MS-PBEl gives cubic Co4Cr5Mn3Ge4 in P-43m (remark: doubtful: it includes the strain energy of another functional's geometry) an alloy formation enthalpy from the F-43m parent compounds Cr2CoGe and Mn2CoGe of -73.92 meV per atom.